Simulation summary

AlGa3P4 [#215], Pt_i, ordered alloy by HSE06 (remark: a lower state may be missing; this method missed its lab check on levels) -> zero-phonon line for electron capture in charge state +1 1.80 eV, relaxation energy E_rel (electron capture, initial charge +1) 0.28 eV, ⟨ħω⟩ (e⁻ capture, initial q = +1) 28 meV, lower limit on the Huang–Rhys factor for electron capture by a center of charge +1 10.0, classical activation energy for non-radiative electron capture by a centre of charge +1 2.04 eV, emission peak energy for radiative electron capture in charge state +1 1.52 eV
zinc-blende boron monophosphide, Ag_B by DD-RSH-CAM -> ZPL (h⁺ capture at q = -1) 1.12 eV, lattice relaxation energy for hole capture by the -1 charge state 0.10 eV, ⟨ħω⟩ (h⁺ capture, initial q = -1) 86 meV, lower-bound estimate of the Huang–Rhys parameter S for hole trapping in charge state -1 1.1, classical barrier for nonradiative hole capture in charge state -1 2.73 eV, free-to-bound emission peak (radiative hole capture, initial q = -1) 1.02 eV
Al8SbAs7 [#216], N_i, ordered alloy by HSE06 (remark: a lower state may be missing; this method missed its lab check on levels) -> ZPL (h⁺ capture at q = -1) 1.17 eV, lattice relaxation energy for hole capture by the -1 charge state 0.42 eV, ⟨ħω⟩ (h⁺ capture, initial q = -1) 38 meV, lower-bound estimate of the Huang–Rhys parameter S for hole trapping in charge state -1 11.2, classical barrier for nonradiative hole capture in charge state -1 0.33 eV, free-to-bound emission peak (radiative hole capture, initial q = -1) 0.75 eV
luzonite AlGa3As4 [#215], Re_Al, ordered alloy by r2SCAN with HSE06 band edges -> zero-phonon line for electron capture in charge state +1 1.27 eV, relaxation energy E_rel (electron capture, initial charge +1) 0.08 eV, emission linewidth at 300 K for electron capture by the +1 charge state 0.16 eV
3R-molybdenum(IV) sulfide [#160], Rh_Mo by r2SCAN+rVV10 with HSE06 band edges -> ZPL (h⁺ capture at q = -1) 0.75 eV, lattice relaxation energy for hole capture by the -1 charge state 0.10 eV, ⟨ħω⟩ (h⁺ capture, initial q = -1) 23 meV, lower-bound estimate of the Huang–Rhys parameter S for hole trapping in charge state -1 4.2, classical barrier for nonradiative hole capture in charge state -1 1.09 eV, emission FWHM at 300 K for hole capture in charge state -1 0.17 eV
InAlP2 [P-4m2], Cr on In's site by r2SCAN with HSE06 band edges (remark: this method missed its lab check on levels) -> ZPL (h⁺ capture at q = -1) 1.26 eV, lattice relaxation energy for hole capture by the -1 charge state 0.15 eV, ⟨ħω⟩ (h⁺ capture, initial q = -1) 37 meV, lower-bound estimate of the Huang–Rhys parameter S for hole trapping in charge state -1 4.0, classical barrier for nonradiative hole capture in charge state -1 2.14 eV, emission FWHM at 300 K for hole capture in charge state -1 0.22 eV
CdMg3Te4 [#215], Nb_Mg, ordered alloy by DD-RSH-CAM -> ZPL (h⁺ capture at q = 0) 2.11 eV, lattice relaxation energy for hole capture by the 0 charge state 0.33 eV, ⟨ħω⟩ (h⁺ capture, initial q = 0) 21 meV, lower-bound estimate of the Huang–Rhys parameter S for hole trapping in charge state 0 15.7, classical barrier for nonradiative hole capture in charge state 0 2.44 eV, free-to-bound emission peak (radiative hole capture, initial q = 0) 1.78 eV
orthorhombic tritantalum pentanitride, Fe_i by HSE06 (remark: a lower state may be missing; this method missed its lab check on levels) -> zero-phonon line for electron capture in charge state +3 1.79 eV, relaxation energy E_rel (electron capture, initial charge +3) 0.42 eV, ⟨ħω⟩ (e⁻ capture, initial q = +3) 67 meV, lower limit on the Huang–Rhys factor for electron capture by a center of charge +3 6.3, classical activation energy for non-radiative electron capture by a centre of charge +3 1.10 eV, emission peak energy for radiative electron capture in charge state +3 1.37 eV
Al7BN8 [#8], Ru_Al, ordered alloy, Wyckoff position 4b, coordinated by 4 N at an average distance of 1.90 Å by r2SCAN with HSE06 band edges -> zero-phonon line for electron capture in charge state +1 2.58 eV, relaxation energy E_rel (electron capture, initial charge +1) 0.81 eV, ⟨ħω⟩ (e⁻ capture, initial q = +1) 79 meV, lower limit on the Huang–Rhys factor for electron capture by a center of charge +1 10.2, classical activation energy for non-radiative electron capture by a centre of charge +1 0.97 eV, emission linewidth at 300 K for electron capture by the +1 charge state 0.62 eV
rhombohedral BaTiO3 [R3m], Bi on Ti's site by r2SCAN with HSE06 band edges (remark: this method missed its lab check on levels) -> zero-phonon line for electron capture in charge state 0 2.04 eV, relaxation energy E_rel (electron capture, initial charge 0) 0.88 eV, ⟨ħω⟩ (e⁻ capture, initial q = 0) 88 meV, lower limit on the Huang–Rhys factor for electron capture by a center of charge 0 9.9, classical activation energy for non-radiative electron capture by a centre of charge 0 0.38 eV, emission linewidth at 300 K for electron capture by the 0 charge state 0.68 eV
AlIn3As4 [#215], Au_In, ordered alloy by HSE06 -> ZPL (h⁺ capture at q = -1) 0.55 eV, lattice relaxation energy for hole capture by the -1 charge state 0.10 eV, free-to-bound emission peak (radiative hole capture, initial q = -1) 0.45 eV, emission FWHM at 300 K for hole capture in charge state -1 0.17 eV
Al4Sb3As [P-43m], Ru on Al's site, an ordered alloy by HSE06 -> zero-phonon line for electron capture in charge state +1 1.02 eV, relaxation energy E_rel (electron capture, initial charge +1) 0.13 eV, ⟨ħω⟩ (e⁻ capture, initial q = +1) 28 meV, lower limit on the Huang–Rhys factor for electron capture by a center of charge +1 4.6, classical activation energy for non-radiative electron capture by a centre of charge +1 1.56 eV, emission peak energy for radiative electron capture in charge state +1 0.89 eV